rhombohedral ordered Sn₀.₅Ge₀.₅ [R-3m, #166] by AM05 → density of states within about 0.2 eV of the Fermi level 0.186 states/eV per atom, mean Fermi velocity 5.232 10⁵ m/s
Li4PH [I41/a], (001) surface, 15.1 Å film by DFT (PBEsol) → computed smallest direct gap 1.417 eV
tetragonal NbTi₃N₄(100) slab [I4/mmm, #139], 4.3 Å thick film by DFT (PBE) → surface energy 1.24 J/m²
α-Ga₂O₃, neutral Ga vacancy defect, simulation box of 40 atoms by DFT (PBEsol) → net spin moment of the cell 3 μB, largest spin moment on one atom 0.385 μB
orthorhombic TiO₂(001) slab [Pnma, #62], 9.0 Å thick film by PBEsol+U (remark: doubtful: it includes the strain energy of another functional's geometry) → surface energy 0.84 J/m² [experiment: TiO2 (rutile, P42/mnm): mean surface energy = 2.2 J/m² (surface enthalpy)]
trigonal VWS₃Se [P3m1, #156], Sb replacing Se, 1/4 substitution by r2SCAN meta-GGA → density of states within about 0.4 eV of the Fermi level 0.348 states/eV per atom
CsCl-type HgLi(110) slab [Pm-3m, #221], 6.9 Å thick film by DFT (PBEsol) → density of states within about 0.2 eV of the Fermi level 0.343 states/eV per atom
rhombohedral ZnSiN₂(11-20) slab [R3m, #160], 7.6 Å thick film by DFT-LDA → ionization potential 5.70 eV
tetragonal ordered MgSn₀.₅Si₀.₅N₂(100) slab [I-4, #82], 11.8 Å thick film by HSE06@PBE → computed smallest direct gap 0.685 eV
tetragonal MnMgN₂ [I-42d, #122] by DFT (PBEsol) (remark: doubtful) → volume 11.0 Å³ per atom
orthorhombic ordered InP₀.₈As₀.₂(100) slab [Imm2, #44], 8.5 Å thick film by DFT (PBE) → mean distance to the nearest neighbour 2.565 Å, distance between the film's outermost nuclei 7.151 Å, shortest distance between two atoms 2.546 Å
B1 CdS(110) slab, 17.2 Å thick film by WC (remark: doubtful: it includes the strain energy of another functional's geometry) → surface energy 0.72 J/m²
tetragonal SnNi₂LaSi [I4mm, #107], In replacing Si, 1/5 substitution by DFT (PBEsol) → density of states within about 0.4 eV of the Fermi level 0.682 states/eV per atom
Sb2SSeTe [Pm], sheet, 3 layers by PBE+D3(BJ) → mean distance to the nearest neighbour 2.761 Å, height between the outermost atoms 26.42 Å, mean spacing of the layers 9.573 Å
4H-SnS₂ [P6₃mc, #186], atomically thin sheet, 3-layer by DFT-LDA (remark: doubtful) → ionization potential 6.62 eV [experiment: SnS2 (P-3m1): ionisation energy = 6.44 eV (single crystal, 300 K, slight surface contamination, possible band bending, XPS)]
4H hexagonal Ag(0001) slab, 4.7 Å thick film by PBE+rVV10L → work function 4.65 eV [experiment: Ag (Fm-3m): work function = 4.3 eV (bulk)]